Computed values

Task: estimate the PET-OMat-S (machine-learned potential) result for the (11-20) surface of CdHgSSe in R3m (8.4 Å film).
Answer: specific surface energy 0.19 J m-2

Task: estimate the GGA-PBEsol result for the (001) surface of WMo2Si6 in C222, orthorhombic (13.2 Å thick film).
Answer: specific surface energy 2.21 J m-2